hexagonal TmCd<sub>2</sub>(0001) in P6/mmm, top layer a half layer of Tm, then 2 Cd / r²SCAN / specific surface energy: 1.1 J m⁻²
orthorhombic Si<sub>2</sub>ON<sub>2</sub> in Cmc2<sub>1</sub>, antisite O on the N sublattice / DD-RSH-CAM (remark: further charges may be stable) / (+/-) thermodynamic transition level above the valence band edge: 5.68 eV / (+/-) thermodynamic transition level below the conduction band edge: 2.45 eV
olivine-type Mg<sub>2</sub>GeSe<sub>4</sub>, antisite Ge on the Se sublattice, site 8d at 0.17 0.52 0.25 / r²SCAN with HSE06 band edges / (-/2-) thermodynamic transition level above the valence band edge: 2.13 eV / (-/2-) thermodynamic transition level below the conduction band edge: 0.29 eV
rhombohedral Cd<sub>5</sub>SeS<sub>4</sub> in R3m, S vacancy, site 3a at 0 0 0.25 / r²SCAN+rVV10 with HSE06 band edges (remark: further charges may be stable) / (2+/0) thermodynamic transition level above the valence band edge: 0.80 eV / (2+/0) thermodynamic transition level below the conduction band edge: 0.91 eV
cubic CaF<sub>2</sub>, H-Y pair (H<sub>i</sub>–Y<sub>Ca</sub>) / HSE (remark: Y_Ca–H_i(+2) is lower with its parts further apart; shallow levels aren't counted) / most positive stable charge state: 2 e
monoclinic Y<sub>4</sub>Al<sub>2</sub>O<sub>9</sub> in P2<sub>1</sub>/c, Mg-on-Y substitution, site 4e at 0.41 0.63 0.06 / r²SCAN with HSE06 band edges (remark: further charges may be stable) / 300 K emission peak width (FWHM) for capture of a CBM electron by the 0 charge state: 0.73 eV
triclinic C<sub>16</sub>H<sub>26</sub>Cu<sub>2</sub>N<sub>4</sub>O<sub>12</sub>(010) in P-1, top layer H, then O (out of HO), 2 H, HO (out of H<sub>2</sub>O), 4 H (out of 6 H), C, HO (out of H<sub>2</sub>O) and H, from the bulk band edges / HSE / ionization potential: 6.7 eV
zinc-blende ZnSe in F-43m, N-N pair (N<sub>Se</sub>–N<sub>Se</sub>) / HSE / net spin magnetic moment m<sub>s</sub> at defect charge +3: 1 μ_B / net spin magnetic moment m<sub>s</sub> at defect charge -2: 0 μ_B
zinc-blende GaP in F-43m, O on P's site next to Zn on Ga's site / HSE / binding energy of the complex (E<sub>F</sub> at the VBM, > 0 is attractive): 0.91 eV / binding energy of the complex (E<sub>F</sub> at midgap, > 0 is attractive): 0.91 eV / binding energy of the complex (E<sub>F</sub> at the CBM, > 0 is attractive): -0.16 eV / binding energy of the complex (neutral defects, > 0 is attractive): 2.30 eV
monoclinic Mg<sub>5</sub>CoO<sub>6</sub>(10-1) in C2/m, top layer Mg<sub>5</sub>CoO<sub>6</sub>, then Mg<sub>5</sub>CoO<sub>6</sub>, from the bulk band edges / r²SCAN+U / ionization potential: 4.7 eV
Be2C in Fm-3m, (110) surface, ending in Be2C over Be2C, from the bulk band edges / r²SCAN / electron affinity χ: 3.2 eV
monoclinic NaNbO<sub>2</sub>F<sub>2</sub>(001) in P2<sub>1</sub>/c, top layer O, then NaF / r²SCAN / change in distance of the outermost O atoms from the slab midplane on relaxation: 0.07 Å